{"compound": "GaAl2PSb2", "space_group": "P3m1", "system": "neutral interstitial gallium, cell size N_atoms = 54", "method": "r2SCAN meta-GGA", "maximum displacement of a host atom from its unrelaxed position [Å]": 0.093}
{"compound": "Mg3YRhNi7", "space_group": "Cm", "system": "calcium dopant on a magnesium site (next to 1 Mg, 9 Ni, 3 Rh and 3 Y), on 1 of 9 sublattice sites", "method": "AM05", "electronic DOS in a window of about ±0.4 eV centered on the Fermi energy [states/eV per atom]": 0.930}
{"compound": "Cs2Li4AsSb", "space_group": "Pmm2", "system": "Zn substituting for Li (next to 1 As, 3 Li and 2 Sb), 1 in 16", "method": "optB88-vdW", "remark": "doubtful", "total spin moment per cell [Bohr magnetons]": 0.000, "maximum site-projected spin moment [Bohr magnetons]": 0.000}
{"compound": "Sn2Ge3Si7", "space_group": "Pm", "system": "neutral silicon vacancy (site 1 of 7), 24-atom cell, μi = μi(pure element)", "method": "r2SCAN meta-GGA", "remark": "doubtful", "ΔEf [eV]": 2.17}